Computed values

1. splitting of CCHCHCHCC* into CCHCHCHC* + C* on Si-terminated TiSi(210) (b < c < a axis setting): rev-vdW-DF2 (remark: not checked against measurements; the surface itself rearranges) energy change of the surface reaction, each species adsorbed on its own 0.68 eV
2. MgO (magnesium oxide), Sb_Mg, charge -1, no free-carrier scattering, 1e20 defects/cm³: HSE06 (partly with r2SCAN force constants) + T-matrix and Boltzmann transport (remark: the same calculation in r2SCAN missed its lab check on dopants that give free carriers; the defect's scattering is probably a little low; may not be converged in the phonon mesh) LTC at 300 K with the defect modelled solely by changes in interatomic force constants 24.2 W/m·K
3. initially unpassivated ruthenium (10-10) surface with chlorine adsorbed to an areal density of 6.5 atoms/nm², removal of one surface atom as Ru(g), 0.92 nm² cell: rev-vdW-DF2//r2SCAN+rVV10 (remark: not checked against measurements; an upper bound; its electronic state is in doubt; r2SCAN+rVV10's magnetism here may be an artefact) E_removal (easiest site found, any ligands from the surface) 8.03 eV
4. 4H-SiC in P63mc, C on Si's site next to interstitial C, 4H polytype, charge -1, spin 1/2, on the quasi-cubic site of Si, about Cs symmetry, nucleus: Si with 4 C at 1.88 Å, 2.72 Å from the atom with the most spin, mean of 2 alike: DD-PBE0 on HSE06 geometries ∫(ρ↑ − ρ↓) dV over the atom's Voronoi cell 0.031 electrons